Simulation summary

barium lanthanum niobium oxide (Ba2LaNbO6) (C2/m) by vdW-DF-C09 → theoretical widest gap in the density of states around EF 3.059 eV, theoretical highest occupied to lowest unoccupied eigenvalue gap 3.059 eV
rubidium lithium gallium fluoride (Rb2LiGaF6) (R-3m), Cd substitutional on Ga (site 2 of 2), 1 out of 4 by HISS → theoretical widest gap in the density of states around EF 7.762 eV, theoretical highest occupied to lowest unoccupied eigenvalue gap 0.000 eV, total spin magnetic moment of the cell 1 Bohr magnetons, maximum site-projected spin moment 0.208 Bohr magnetons
ordered MgSe0.25Te0.75 (R3m) by HSE06 hybrid DFT → theoretical widest gap in the density of states around EF 2.796 eV, theoretical highest occupied to lowest unoccupied eigenvalue gap 2.796 eV
As3 Ga5 In2 P4 (Cm), neutral Ga vacancy (site 4 of 5), 28-atom supercell by r2SCAN meta-GGA → theoretical widest gap in the density of states around EF 1.074 eV, theoretical highest occupied to lowest unoccupied eigenvalue gap 0.000 eV